DFT results

MACE-MPA-0 (machine-learned potential) predicts that CsNaCuP (P2_1/m, #11) has a compression modulus of 21 GPa.

MEAM (force field) predicts that Pd13Ni2 (P-1) has a compression modulus of 193 GPa.

PET-MAD-S 1.6 (machine-learned potential) gives PdTl2Br6 (Fm-3m, #225) a compression modulus of 18 GPa.

PBEsol gives CaMg2CdTe2Se2 (I4/mmm) a compression modulus of 54 GPa.